1. AsB2In2P3 (space group Pmm2), +1.5% (100) biaxial strain: PBEsol cell volume per atom 18.4 Å³ per atom
2. C2NbSi (space group P-4m2): PBE minimum optical phonon frequency ω_min at the Γ point (imaginary modes negative) 196.1 cm^-1
3. BiFeLa2O6 (space group P-6m2): MACE-MPA-0 (machine-learned potential) (remark: without LO-TO splitting) top zone-centre optical mode 665 cm^-1
4. AlInPt (space group F-43m): r²SCAN electronic density of states near the Fermi level (within about 0.2 eV) 0.365 states/eV per atom, average electron speed at the Fermi level 11.33 10⁵ m/s
5. O6RuSr2Zr (space group P4/mmm): LAK (remark: not the ground state) electronic density of states near the Fermi level (within about 0.2 eV) 0.190 states/eV per atom, spin polarization near the Fermi level -89.57 %
6. ReSe3TeW (space group P3m1): r²SCAN electronic density of states near the Fermi level (within about 0.2 eV) 0.332 states/eV per atom, spin polarization near the Fermi level 74.94 %, maximum local spin moment 0.908 μ_B
7. In6TeSe2S3 (space group Cm), -1.2% uniaxial strain along [100]: r²SCAN+D3(BJ) hole effective mass (harmonic mean over directions) 0.245 mₑ
8. CrN (space group I4/mmm): PBE electronic density of states near the Fermi level (within about 0.4 eV) 0.498 states/eV per atom, maximum local spin moment 2.381 μ_B [experiment: CrN (phase not stated): ordered moment 2.4 μB (for Cr, 77 K)]
9. dhcp Ag, initial space group P63/mmc: AM05 electronic density of states near the Fermi level (within about 0.2 eV) 0.273 states/eV per atom, energy relative to the R-3m phase -1.61 meV per atom
10. C2GeSn3 (space group Imm2): PBE ρ_calc 5.808 g cm⁻³, mean nearest-neighbor separation 2.224 angstrom, lattice parameter along the a axis 3.331 angstrom, b lattice parameter 3.546 angstrom, lattice parameter c 21.92 angstrom, mean C-site bond distance (CN = 4) 2.146 angstrom
11. tetragonal O3PbTi, +1.5% [100] uniaxial strain: HSE06 computed band gap 3.22 eV
12. Zr2Ti3N5 (space group C2/m), +2% uniaxial strain along [001]: r²SCAN lattice parameter along the a axis 10.32 angstrom, b lattice parameter 3.087 angstrom, lattice parameter c 7.772 angstrom, ρ_calc 6.142 g cm⁻³, mean nearest-neighbor separation 2.144 angstrom, shortest Ti–neighbor distance in the first coordination shell 2.108 angstrom
13. Mo5N6Ta (space group C2/m), +2% (001) biaxial strain: LDA longest N bond length in the first coordination shell 2.206 angstrom, (001) out-of-plane strain -1.052 %
14. AgAuLi2Zn2 (space group P-6m2): PBE ΔHf -0.29 eV per atom
15. HfSe8SiSnZr (space group Pmmm): PBEsol electronic density of states near the Fermi level (within about 0.4 eV) 0.275 states/eV per atom
16. Al2LaO6Y (space group P-3m1): MACE-MPA-0 (machine-learned potential) elastic stiffness constant C44 114.7 GPa, ν (Hill average) 0.389, longitudinal wave speed cL in a polycrystal 6.332 km/s, S-wave velocity of the polycrystalline material 2.699 km/s, Debye temperature ΘD from the average sound velocity 387.5 K
17. Co7Ge6Zr4 (space group Im-3m): PW91 electronic density of states near the Fermi level (within about 0.4 eV) 0.549 states/eV per atom
18. MoN2W (space group P3m1): PBE ΔHf -0.31 eV per atom
19. Ge6SeTe5 (space group Cm), +2% (001) biaxial strain: GW (G₀W₀@PBE) computed smallest valence-to-conduction band gap at the same k-point 0.895 eV
20. Al4AuMn (space group I422), +1.5% [001] uniaxial strain: PBE electronic density of states near the Fermi level (within about 0.2 eV) 0.428 states/eV per atom, spin polarization near the Fermi level 9.82 %, maximum local spin moment 2.084 μ_B, applied uniaxial stress (σ > 0 for tension) 1.105 GPa
21. B2NbTa (space group Amm2), strained +0.75% in shear between [001] and [100]: AM05 computed band gap 0.00 eV
22. alpha-LiGaO2 (space group R-3m): PBEsol lattice parameter along the a axis 2.912 angstrom, lattice parameter c 14.42 angstrom, ρ_calc 5.111 g cm⁻³, mean nearest-neighbor separation 2.035 angstrom [experiment: a = 2.911, c = 14.47 Å (α, trigonal); LiGaO2 (orthorhombic, Pna21): density 4.175 g/cm³]
23. CoMnPt (space group I4mm): PBEsol maximum local spin moment 2.860 μ_B
24. As2Ga3Sb (space group P3m1), in the In3As2Sb lattice: r²SCAN B0 19 GPa
25. NbSe3Te5W3 (space group Pm): r²SCAN+D3(BJ) electronic density of states near the Fermi level (within about 0.4 eV) 0.300 states/eV per atom
26. GeO8SiZn4 (space group I-4): PBEsol lattice parameter along the a axis 7.072 angstrom, lattice parameter c 6.534 angstrom, ρ_calc 4.982 g cm⁻³, mean nearest-neighbor separation 1.776 angstrom
27. MgO5Zn4 (space group R-3m), ε_biax = -1.5% in the (0001) plane, all other strains zero: rigid-ion Morse (force field) strain energy 6.054 meV per atom, average of the two in-plane principal stresses (tension taken as positive) -7.359 GPa
28. 2H-SiC (space group P63mc), -1.5% biaxial strain in the (10-10) plane: GFN1-xTB (tight binding) strain energy 7.506 meV per atom, average of the two in-plane principal stresses (tension taken as positive) -7.187 GPa
29. CuIn2PS2 (space group I-4m2), P = 4.5 GPa: PET-OMat-S (machine-learned potential) cell volume per atom 21.8 Å³ per atom
30. O6Sc2SiZn (space group I4/m), P = 8 GPa: LDA electron band mass 1.26 mₑ
31. Au2In (space group P63/mmc), P = 2.5 GPa: optB88-vdW cell volume per atom 19.5 Å³ per atom
32. S2Se2TaW (space group P3m1), -0.5% (0001) biaxial strain: r²SCAN electronic density of states near the Fermi level (within about 0.4 eV) 0.318 states/eV per atom